Simulation summary

interstitially incorporated Ru in amorphous In₂O₃, most stable site in each amorphous cell, cell-averaged; DD-PBE0 on r²SCAN geometries (remark: not checked against measurements; a learned potential made the glass; charge or spin leaves the guest in some cells; an electronic state is unsure; a charge between them is left out, as it didn't stay on the guest); (4+/0) level relative to the valence band maximum: 2.27 eV
wurtzite AlN, N–B defect pair (Nᵢ–B_{Al}), energetically preferred configuration in each charge state; DD-r²SCAN (remark: not checked against measurements); (0/−) level relative to the valence band maximum: 3.25 eV; linear pressure coefficient of ε(0/-1) − E_VBM: 3 meV/GPa; d(E_C − E_T)/dp, 0/-1 level: 41 meV/GPa
monoclinic Al₇BN₈ in Cm, No. 8, substitutional Hf impurity at the B site (HfB), chemically ordered alloy; r²SCAN with HSE06 band edges + a polaron self-interaction correction (remark: spin-orbit coupling matters here, and is left out; less sure for a partly filled d or f shell; the host's gap may be too narrow; this method missed its lab check); (+/0) level relative to the valence band maximum: 4.16 eV; (+/0) level's depth below the conduction band minimum: 0.92 eV
baddeleyite-type HfO₂, interstitial N atom (Nᵢ); G0W0@r²SCAN + r²SCAN relaxation energies (remark: a lower state may be missing; the host's gap may be too narrow; not converged with the cell's size; not checked against measurements); (3+/2+) level relative to the valence band maximum: 0.78 eV; (2+/+) level relative to the valence band maximum: 1.79 eV
wurtzite GaN in P6₃mc, No. 186, Ga antisite on the N site (GaN), net spin moment: 1 μB for charge -1, 0 μB for charge -2; r2SCAN meta-GGA (remark: one charge would lose its carrier to a band; this method missed its lab check); (−/2−) level relative to the valence band maximum: 2.61 eV; (−/2−) level's depth below the conduction band minimum: -0.25 eV
4H-SiC in P63mc, interstitial B; HSE06 hybrid DFT (remark: a lower state may be missing; the host's gap may be too narrow; this method missed its lab check); (3+/2+) level relative to the valence band maximum: 1.02 eV; (3+/2+) level's depth below the conduction band minimum: 2.12 eV; (2+/+) level relative to the valence band maximum: 1.44 eV; (2+/+) level's depth below the conduction band minimum: 1.69 eV; (+/−) level relative to the valence band maximum: 2.63 eV; (+/−) level's depth below the conduction band minimum: 0.51 eV
an extra Ru atom in amorphous La2Si2O7, mean over cells' lowest sites; PBEsol on r²SCAN geometries (remark: not checked against measurements; a learned potential made the glass; this method may prefer other sites); (+/0) level relative to the valence band maximum: 2.47 eV; (0/−) level relative to the valence band maximum: 3.18 eV
rutile (TiO₂), interstitial C atom (Cᵢ); r²SCAN with HSE06 band edges + a polaron self-interaction correction (remark: a lower state may be missing; the host's gap is unsure); (4+/3+) level relative to the valence band maximum: 3.09 eV; (4+/3+) level's depth below the conduction band minimum: 0.29 eV
orthorhombic ZrO₂ in Pca2₁, No. 29, substitutional Ta impurity at the Zr site (TaZr); r²SCAN with HSE06 band edges (remark: spin-orbit coupling matters here, and is left out; less sure for a partly filled d or f shell; the host's gap may be too narrow; this method missed its lab check); (+/0) level relative to the valence band maximum: 4.64 eV; (+/0) level's depth below the conduction band minimum: 0.86 eV; (0/−) level relative to the valence band maximum: 4.89 eV; (0/−) level's depth below the conduction band minimum: 0.61 eV
rutile GeO₂ in P4₂/mnm, No. 136, substitutional Mo impurity at the Ge site (MoGe); r²SCAN with HSE06 band edges (remark: less sure for a partly filled d or f shell; the host's gap may be too narrow); (2+/+) level relative to the valence band maximum: 1.02 eV; (2+/+) level's depth below the conduction band minimum: 2.73 eV; (+/0) level relative to the valence band maximum: 2.76 eV; (+/0) level's depth below the conduction band minimum: 1.00 eV
single N-for-O substitution in an amorphous oxide with cation composition In:Ga:Zn = 1:3:2, O site originally coordinated by three Ga at 1.86, 1.87 and 2.19 Å and one In at 2.30 Å; r2SCAN meta-GGA (remark: a learned potential made the glass; not checked against measurements, and a related check on crystals missed; one site in one model; includes a lasting rearrangement of the glass); (+/−) level relative to the valence band maximum: 0.85 eV
rutile MgF₂, substitutional Si impurity at the Mg site (SiMg); DD-RSH-CAM (remark: the host's gap may be too wide); (2+/0) level relative to the valence band maximum: 10.46 eV; (2+/0) level's depth below the conduction band minimum: 3.75 eV
triclinic ordered Hf₀.₅Zr₀.₅O₂ in P1̄, No. 2, substitutional La impurity at the Zr site (LaZr), chemically ordered alloy; r²SCAN with HSE06 band edges + a polaron self-interaction correction (remark: less sure for a partly filled d or f shell; a charge may not be stable; the host's gap may be too narrow; this method missed its lab check); (0/−) level relative to the valence band maximum: 1.00 eV; (0/−) level's depth below the conduction band minimum: 4.38 eV
ferroelectric LiTaO3 in R3c, Sn on Li's site; r²SCAN with HSE06 band edges (remark: the host's gap is unsure); (3+/+) level relative to the valence band maximum: 4.06 eV; (3+/+) level's depth below the conduction band minimum: 1.38 eV
quartz (SiO₂) in P3₂21, No. 154, substitutional Na impurity at the Si site (NaSi); r²SCAN with HSE06 band edges (remark: the host's gap may be too narrow; the carriers probably lie mostly on the host's atoms); (+/0) level relative to the valence band maximum: 2.64 eV; (+/0) level's depth below the conduction band minimum: 5.15 eV; (0/−) level relative to the valence band maximum: 3.04 eV; (0/−) level's depth below the conduction band minimum: 4.75 eV
extra Cu atom in organosilicate low-k glass (SiCOH) with one methyl group bonded to each Si, most stable site in each amorphous cell, cell-averaged; r²SCAN+rVV10 on r²SCAN geometries (remark: not checked against measurements; the glass is a bond-switching model); (+/−) level relative to the valence band maximum: 3.77 eV